compound	symmetry	system	functional	result
Cu$_{5}$InSe$_{4}$	P-4	-	r2SCAN+rVV10	average volume per atom 18.3 Å³ per atom
Cs$_{3}$AuPb$_{2}$Sn$_{2}$	Pmmn	-	r2SCAN+rVV10	modulus of rigidity 7 GPa; modulus of elasticity 19 GPa
Ti$_{2}$Ni$_{3}$Bi$_{3}$	C2/m	-	r2SCAN+rVV10	E$_{f}$ -0.24 eV/atom
Ti2VGa	Fm-3m	(100) surface	r²SCAN	surface energy 1.89 J/m²
AlNbMoO7	P21212	-	r2SCAN+rVV10	calculated density 4.78 g/cm^3; formation energy with respect to competing phases 36 meV/atom; crystal binding energy relative to isolated atoms 6.33 eV/atom
LiFe(SO$_{4}$)F	P2$_{1}$/c	element: Li	r2SCAN+U	average binding energy per Li atom 4.41 eV; V$_{avg}$ for 100% Li extraction 4.41 V; (V$_{filled}$ − V$_{empty}$)/V$_{empty}$ for Li insertion 9.9 %; E$_{hull}$ of the fully Li-depleted phase (that phase excluded from the hull) 176 meV/atom
La$_{4}$Fe$_{5}$Ru	C2/m	-	r²SCAN	modulus of rigidity 19 GPa; modulus of elasticity 53 GPa
FrMoO$_{3}$F(1 0 0) surface	P4bm	-	r2SCAN+rVV10	surface energy 0.53 J/m²